DFT results

Calculations on Sr on Hf's site next to Ta on Hf's site in monoclinic HfO2 [P21/c] (in its lowest form at each charge) with HSE06 (remark: the supercell may bias an open shell's anisotropy; not checked against measurements) yield a formation energy change ΔE_form of the defect in charge state 0 for a -1.5% hydrostatic change in cell volume of 178 meV, a formation energy change ΔE_form of the defect in charge state 0 for a +1.5% hydrostatic change in cell volume of -213 meV, an E_form(ε_biax = -2%) − E_form(ε_biax = 0), (001) plane, q = 0 of 308 meV, an E_form(ε_biax = +2%) − E_form(ε_biax = 0), (001) plane, q = 0 of -339 meV, a ΔEf (q = 0) at -1% strain under uniaxial stress along [100] of 24 meV and a ΔEf (q = 0) at +1% strain under uniaxial stress along [100] of -35 meV.